Calculated properties

HISS run on palladium nickel antimonide PdNiSb (F-43m) finished: density of states within about 0.4 eV of the Fermi level = 0.418 states/eV per atom
GGA-PBEsol run on VNi2Ga (Fm-3m), Ti substituting for V, 1 in 8 finished: density of states within about 0.4 eV of the Fermi level = 0.994 states/eV per atom
r²SCAN run on lanthanum niobium carbide LaNb26C27 (Fm-3m) finished: density of states within about 0.4 eV of the Fermi level = 0.355 states/eV per atom
r²SCAN run on intermetallic Sr2Rh3PtGa4 (P-4m2), neutral V_Ga (site 2 of 3), periodic cell with 30 atoms finished: density of states within about 0.4 eV of the Fermi level = 0.356 states/eV per atom
r2SCAN+SOC run on palladium copper antimonide PdCu4Sb (F-43m), neutral Sb_Cu, periodic cell with 24 atoms finished: density of states within about 0.4 eV of the Fermi level = 0.268 states/eV per atom
GAM run on zirconium gold arsenide Zr4AuAs (P4/mcc) finished: density of states within about 0.4 eV of the Fermi level = 0.835 states/eV per atom
r2SCAN+D3(BJ)-ATM run on intermetallic Y2TiPd9 (P4/mmm), neutral V_Y, periodic cell with 24 atoms finished: density of states within about 0.4 eV of the Fermi level = 0.657 states/eV per atom
TM run on intermetallic PtNi2Cu5 (Pbam), Ag_Ni, 1 in every 8 substituted finished: density of states within about 0.4 eV of the Fermi level = 0.753 states/eV per atom
PBEsol+SOC run on ordered Hf0.5Ti0.5Br3 (P-31m) finished: density of states within about 0.4 eV of the Fermi level = 0.526 states/eV per atom, largest orbital moment on one atom, in size = 0.022 μB
GGA-PBEsol run on Sc4AuZn3 (P4/mmm), Li substituting for Zn (site 3 of 3), 1 in 12 finished: density of states within about 0.4 eV of the Fermi level = 0.825 states/eV per atom
HSE12 run on RuPt (P4/nmm) finished: density of states within about 0.4 eV of the Fermi level = 0.635 states/eV per atom
GGA-PBEsol run on intermetallic Zr4RhCo (I422), Hf_Zr, 1 in every 16 substituted finished: density of states within about 0.4 eV of the Fermi level = 1.239 states/eV per atom
GGA-PBEsol run on yttrium indium selenide Y4InSe3 (I4/mmm), neutral H_i, periodic cell with 32 atoms finished: density of states within about 0.4 eV of the Fermi level = 0.310 states/eV per atom
DFT-LDA run on Cr16Si2Al9 (Imm2), mid pair finished: density of states within about 0.4 eV of the Fermi level = 0.786 states/eV per atom
HSE run on intermetallic Ru5Rh2Al7 (P2/m), Co_Rh, 1 in every 4 substituted finished: density of states within about 0.4 eV of the Fermi level = 0.396 states/eV per atom
mTASK run on CaPt2GeSi (P4/nmm), neutral Pt interstitial, 30-atom cell finished: density of states within about 0.4 eV of the Fermi level = 0.329 states/eV per atom